crystal  space group  system  theory  computed E_g^dir [eV]
β-GeS2  P21/c  on the r2SCAN+rVV10 structure  G0W0 from r²SCAN, plus r²SCAN's shift by spin-orbit coupling  4.10